First-principles data

Compound; System; Functional; Remark; Result
reaction Al(N(CH3)2)2(CH3O)* → Al(N(CH3)2)(CH3O)* + N(CH3)2* on Al-terminated D023-ZrAl3(110); -; harmonic transition-state theory on RPBE//rev-vdW-DF2; -; "log₁₀ of the forward rate constant kf (s⁻¹) at 200 °C 8.1; log₁₀ of the forward rate constant kf (s⁻¹) at 300 °C 9.2; log₁₀ of the forward rate constant kf (s⁻¹) at 400 °C 10.0; common logarithm of the rate constant of the back reaction in s⁻¹ per site, at 300 °C and unit coverages 5.8; log₁₀ of the surface reaction probability per collision from the gas phase at 300 °C 0.0"
CH₃C(CH)CH₂* → CH₃C(CH)CH* + H* step on a θ-CuAl₂(101) slab with mixed Al/Cu termination; -; harmonic transition-state theory on r2SCAN+rVV10//rev-vdW-DF2; "the same calculation in rev-vdW-DF2 missed its lab check on barriers; the surface itself rearranges"; "log₁₀ of the forward rate constant kf (s⁻¹) at 200 °C 1.0; log₁₀ of the forward rate constant kf (s⁻¹) at 300 °C 3.2; log₁₀ of the forward rate constant kf (s⁻¹) at 400 °C 4.7; common logarithm of the rate constant of the back reaction in s⁻¹ per site, at 300 °C and unit coverages 3.9"
surface step Al(Me-amd)(C₂H₅)₂(ads) → Al(Me-amd)(C₂H₅)(ads) + C₂H₅(ads) on the Al/Ru termination of RuAl(110); Me-amd: N,N'-dimethylacetamidinate; harmonic transition-state theory on rev-vdW-DF2; this method missed its lab check on barriers; "log₁₀ of the forward rate constant kf (s⁻¹) at 200 °C 8.9; log₁₀ of the forward rate constant kf (s⁻¹) at 300 °C 9.5; log₁₀ of the forward rate constant kf (s⁻¹) at 400 °C 10.0; common logarithm of the rate constant of the back reaction in s⁻¹ per site, at 300 °C and unit coverages 4.1; log₁₀ of the surface reaction probability per collision from the gas phase at 300 °C 0.0"
dissociation of adsorbed Pt(CH₃) into Pt* and CH₃* on Pt(111); -; harmonic transition-state theory on RPBE//rev-vdW-DF2; "the barrier may be far too high, as the top wasn't joined to the reactant; no saddle, as the path falls straight to the products"; "log₁₀ of the forward rate constant kf (s⁻¹) at 200 °C 3.3; log₁₀ of the forward rate constant kf (s⁻¹) at 300 °C 4.8; log₁₀ of the forward rate constant kf (s⁻¹) at 400 °C 5.9; common logarithm of the rate constant of the back reaction in s⁻¹ per site, at 300 °C and unit coverages 8.5"
reaction Cu(CF2C(O)CHC(CF3)O)(cod)* → Cu(CF2C(O)CHC(CF3)O)* + cod* on Al/Cu-terminated η2-CuAl(001) (axes b < c < a); cod: 1,5-cyclooctadiene; harmonic transition-state theory on RPBE//rev-vdW-DF2; only an estimate, as no saddle converged; "log₁₀ of the forward rate constant kf (s⁻¹) at 200 °C 3.3; log₁₀ of the forward rate constant kf (s⁻¹) at 300 °C 5.0; log₁₀ of the forward rate constant kf (s⁻¹) at 400 °C 6.2; common logarithm of the rate constant of the back reaction in s⁻¹ per site, at 300 °C and unit coverages -1.2"
dissociation of adsorbed SiHI₂ into SiHI* and I* on the Ru/Si-terminated (110) surface of CsCl-type RuSi at an extra Si precoverage of 14.4 nm⁻²; 0.97 nm² of surface per periodic cell; harmonic transition-state theory on optB88-vdW//rev-vdW-DF2; the same calculation in rev-vdW-DF2 missed its lab check on clean surfaces' barriers; "log₁₀ of the forward rate constant kf (s⁻¹) at 200 °C 8.4; log₁₀ of the forward rate constant kf (s⁻¹) at 300 °C 9.1; log₁₀ of the forward rate constant kf (s⁻¹) at 400 °C 9.7"
reaction Rh(CH2CHCHCH2)(Cp)* → Rh(Cp)* + CH2CHCHCH2* on Rh(211) precovered with 7.9 NH per nm²; 1.78 nm² of surface per periodic cell; harmonic transition-state theory on RPBE//rev-vdW-DF2; "may be too fast, as any rise to the separated fragments isn't counted; the reactant is unbound in this method, so this means little"; "log₁₀ of the forward rate constant kf (s⁻¹) at 200 °C -9.1; log₁₀ of the forward rate constant kf (s⁻¹) at 300 °C -5.4; log₁₀ of the forward rate constant kf (s⁻¹) at 400 °C -2.9"
surface decomposition of AlH(CH₃)₂Cl* to AlH(CH₃)₂* + Cl* on the Al termination of NiAl(100); -; harmonic transition-state theory on optB88-vdW//rev-vdW-DF2; "the same calculation in rev-vdW-DF2 missed its lab check on barriers; a bond is so stretched that an adsorbate may be little more than its pieces"; "log₁₀ of the forward rate constant kf (s⁻¹) at 200 °C 9.8; log₁₀ of the forward rate constant kf (s⁻¹) at 300 °C 10.2; log₁₀ of the forward rate constant kf (s⁻¹) at 400 °C 10.5"
reaction Ru(acac)2(CO)₂* → Ru(acac)2(CO)* + CO* on Ru(101̄5) precovered with 5.9 Al per nm²; 1.69 nm² cell, acac: acetylacetonate; harmonic transition-state theory on rev-vdW-DF2; "this method missed its lab check on clean surfaces' barriers; may be too fast, as any rise to the separated fragments isn't counted"; "log₁₀ of the forward rate constant kf (s⁻¹) at 200 °C 1.9; log₁₀ of the forward rate constant kf (s⁻¹) at 300 °C 3.8; log₁₀ of the forward rate constant kf (s⁻¹) at 400 °C 5.2; log₁₀ of the surface reaction probability per collision from the gas phase at 300 °C 0.0"
dissociation of adsorbed Al(acac)(CH₃)₂ into adsorbed Al(acac)(CH₃) and CH₃ on Ni(111); acac: acetylacetonate; harmonic transition-state theory on rev-vdW-DF2; "this method missed its lab check on barriers; a pose with a barely broken bond is lower; DFT didn't follow the whole path"; "log₁₀ of the forward rate constant kf (s⁻¹) at 200 °C 10.6; log₁₀ of the forward rate constant kf (s⁻¹) at 300 °C 10.8; log₁₀ of the forward rate constant kf (s⁻¹) at 400 °C 11.0"
reaction IrCp(CO)2* → Ir(CO)2* + (Cp)* on Ir(111) precovered with 5.6 NH per nm²; 1.61 nm² of surface per periodic cell; harmonic transition-state theory on rev-vdW-DF2; "this method missed its lab check on clean surfaces' barriers; the layer rearranges into a lower form than its reference; the layer has a lower arrangement that the search missed; the barrier may be too high, as the path starts above the reactants' lowest state; counts from the reactant's rearranged layer; the top may be too high, as its layer is in a higher form than the reactant's; the search may have missed a lower arrangement of the layer; no saddle was found on the path; may be too fast, as any rise to the separated fragments isn't counted"; "log₁₀ of the forward rate constant kf (s⁻¹) at 200 °C -12.6; log₁₀ of the forward rate constant kf (s⁻¹) at 300 °C -7.7; log₁₀ of the forward rate constant kf (s⁻¹) at 400 °C -4.3"
CH₃CH(CH₃)OH(ads) → CH₃CH(CH₃)O(ads) + H(ads) on Mo(110) at a PhEt precoverage of 1.7 nm⁻²; 1.75 nm² cell, PhEt: ethylbenzene; harmonic transition-state theory on RPBE//rev-vdW-DF2; "the search may have missed a lower arrangement of the layer; may be too fast, as any rise to the separated fragments isn't counted; the reactant is unbound in this method, so this means little"; "log₁₀ of the forward rate constant kf (s⁻¹) at 200 °C 10.7; log₁₀ of the forward rate constant kf (s⁻¹) at 300 °C 11.1; log₁₀ of the forward rate constant kf (s⁻¹) at 400 °C 11.4"
reaction Hf(CH3O)(MeCp)2(CH3)* → Hf(cyclo[C(CH2)CHCHCHCH])(CH3O)(MeCp)(CH3)* + H* on Si-terminated HfSi(210) (axes b < c < a); -; harmonic transition-state theory on RPBE//rev-vdW-DF2; the reactant is unbound in this method, so this means little; "log₁₀ of the forward rate constant kf (s⁻¹) at 200 °C 0.5; log₁₀ of the forward rate constant kf (s⁻¹) at 300 °C 2.6; log₁₀ of the forward rate constant kf (s⁻¹) at 400 °C 4.1"
step MoI* → Mo* + I* on the Si-terminated Mo₃Si(110) surface with a Si precoverage of 11.8 nm⁻²; 1.35 nm² of surface per periodic cell; harmonic transition-state theory on optB88-vdW//rev-vdW-DF2; "the same calculation in rev-vdW-DF2 missed its lab check on clean surfaces' barriers; the surface itself rearranges; the barrier may be too high, as the path starts above the reactants' lowest state"; "log₁₀ of the forward rate constant kf (s⁻¹) at 200 °C 5.2; log₁₀ of the forward rate constant kf (s⁻¹) at 300 °C 6.4; log₁₀ of the forward rate constant kf (s⁻¹) at 400 °C 7.3; common logarithm of the rate constant of the back reaction in s⁻¹ per site, at 300 °C and unit coverages 10.3"
dissociation of adsorbed Ta(CH₃)₃(NH)Cl₂ to adsorbed Ta(CH₃)₃Cl₂ and NH on N-terminated ε-TaN(101̄1); -; harmonic transition-state theory on RPBE//rev-vdW-DF2; no saddle, and the path may rise further; "log₁₀ of the forward rate constant kf (s⁻¹) at 200 °C -6.2; log₁₀ of the forward rate constant kf (s⁻¹) at 300 °C -2.8; log₁₀ of the forward rate constant kf (s⁻¹) at 400 °C -0.4; common logarithm of the rate constant of the back reaction in s⁻¹ per site, at 300 °C and unit coverages -14.9"
surface decomposition of CH₃CH(CH₃)NCHCH₃* to CH₃CH(CH₃)NCCH₃* + H* on the Al termination of Ni₂Al₃(101̄1); -; harmonic transition-state theory on rev-vdW-DF2; this method missed its lab check on barriers; "log₁₀ of the forward rate constant kf (s⁻¹) at 200 °C 9.2; log₁₀ of the forward rate constant kf (s⁻¹) at 300 °C 10.0; log₁₀ of the forward rate constant kf (s⁻¹) at 400 °C 10.5; common logarithm of the rate constant of the back reaction in s⁻¹ per site, at 300 °C and unit coverages 9.4; log₁₀ of the surface reaction probability per collision from the gas phase at 300 °C 0.0"
reaction Mo(cyclo[CCHCHCHCH])* → Mo* + cyclo[CCHCHCHCH]* on Mo/Si-terminated tetragonal MoSi2(110); -; harmonic transition-state theory on optB88-vdW//rev-vdW-DF2; "the same calculation in rev-vdW-DF2 missed its lab check on barriers; DFT didn't follow the whole path"; "log₁₀ of the forward rate constant kf (s⁻¹) at 200 °C -8.1; log₁₀ of the forward rate constant kf (s⁻¹) at 300 °C -4.5; log₁₀ of the forward rate constant kf (s⁻¹) at 400 °C -2.0; common logarithm of the rate constant of the back reaction in s⁻¹ per site, at 300 °C and unit coverages 7.9"
*W(CH₃)₆ + *H → *W(CH₃)₅ + *CH₄ on tetragonal WSi₂(112), Si-terminated, with 7.2 H/nm² preadsorbed; 1.24 nm² of surface per periodic cell; harmonic transition-state theory on optB88-vdW//rev-vdW-DF2; "the same calculation in rev-vdW-DF2 missed its lab check on clean surfaces' barriers; the layer rearranges into a higher form than its reference, and a lower one may exist; may be too fast, as any rise to the separated fragments isn't counted"; "log10 of the forward rate coefficient in s⁻¹ per surface site at 200 °C, for unit coverages of the reactants 6.8; log10 of the forward rate coefficient in s⁻¹ per surface site at 300 °C, for unit coverages of the reactants 7.8; log10 of the forward rate coefficient in s⁻¹ per surface site at 400 °C, for unit coverages of the reactants 8.5"
the reaction Ni(tmeda)Cl2* + Si* → Ni(tmeda)Cl* + SiCl* on Ni/Si-terminated NiSi(111) precovered with 2.6 Si per nm²; 1.54 nm² cell, tmeda: tetramethylethylenediamine; harmonic transition-state theory on r2SCAN+rVV10//rev-vdW-DF2; "the same calculation in rev-vdW-DF2 missed its lab check on clean surfaces' barriers; an adsorbed state may be short-lived; may be too fast, as any rise to the separated fragments isn't counted; further bonds break past the saddle"; "log10 of the forward rate coefficient in s⁻¹ per surface site at 200 °C, for unit coverages of the reactants 4.2; log10 of the forward rate coefficient in s⁻¹ per surface site at 300 °C, for unit coverages of the reactants 5.7; log10 of the forward rate coefficient in s⁻¹ per surface site at 400 °C, for unit coverages of the reactants 6.7"
reaction SiH4* + F* → SiH3* + HF* on Si-terminated IrSi(011) (axes b < a < c) precovered with 5.1 F per nm²; 1.57 nm² of surface per periodic cell; harmonic transition-state theory on RPBE//rev-vdW-DF2; "an adsorbed state may be short-lived; it may split as it lands; the surface itself rearranges; the layer rearranges into a higher form than its reference, and a lower one may exist; the barrier may be too high, as the path starts above the reactants' lowest state; DFT didn't follow the whole path"; "log10 of the forward rate coefficient in s⁻¹ per surface site at 200 °C, for unit coverages of the reactants -1.2; log10 of the forward rate coefficient in s⁻¹ per surface site at 300 °C, for unit coverages of the reactants 1.1; log10 of the forward rate coefficient in s⁻¹ per surface site at 400 °C, for unit coverages of the reactants 2.7"
SiCl₂* dissociation to SiCl* and Cl* on the Co/Si-terminated CoSi(100) surface at a preadsorbed O coverage of 10.2 nm⁻²; 1.17 nm² of surface per periodic cell; harmonic transition-state theory on rev-vdW-DF2; "this method missed its lab check on clean surfaces' barriers; the surface itself rearranges; the layer rearranges into a lower form than its reference; the saddle has no imaginary mode on a rigid slab; counts from the reactant's rearranged layer; may include a further rebuilding of the surface"; "log₁₀ of the forward rate constant kf (s⁻¹) at 200 °C 12.4; log₁₀ of the forward rate constant kf (s⁻¹) at 300 °C 12.4; log₁₀ of the forward rate constant kf (s⁻¹) at 400 °C 12.4"
reaction SiCl4* → SiCl3* + Cl* on Si-terminated PtSi(011) (axes b < a < c) precovered with 3.8 CH3 per nm²; 1.58 nm² of surface per periodic cell; harmonic transition-state theory on RPBE//rev-vdW-DF2; "the saddle is mainly another motion than the bond's breaking; may be too fast, as any rise to the separated fragments isn't counted; the reactant is unbound in this method, so this means little"; "log₁₀ of the forward rate constant kf (s⁻¹) at 200 °C 3.9; log₁₀ of the forward rate constant kf (s⁻¹) at 300 °C 5.3; log₁₀ of the forward rate constant kf (s⁻¹) at 400 °C 6.3"
surface decomposition of SiFI* to SiF* + I* on the Si termination of Mo₅Si₃(110); -; harmonic transition-state theory on optB88-vdW//rev-vdW-DF2; the same calculation in rev-vdW-DF2 missed its lab check on barriers; "log₁₀ of the forward rate constant kf (s⁻¹) at 200 °C 9.2; log₁₀ of the forward rate constant kf (s⁻¹) at 300 °C 9.8; log₁₀ of the forward rate constant kf (s⁻¹) at 400 °C 10.2; common logarithm of the rate constant of the back reaction in s⁻¹ per site, at 300 °C and unit coverages 5.0"
reaction HfHCp(NH)Cl* → HfHCpCl* + NH* on Hf/N-terminated HfN(100); -; harmonic transition-state theory on RPBE//rev-vdW-DF2; -; "log₁₀ of the forward rate constant kf (s⁻¹) at 200 °C -6.7; log₁₀ of the forward rate constant kf (s⁻¹) at 300 °C -3.3; log₁₀ of the forward rate constant kf (s⁻¹) at 400 °C -0.9; common logarithm of the rate constant of the back reaction in s⁻¹ per site, at 300 °C and unit coverages 7.7"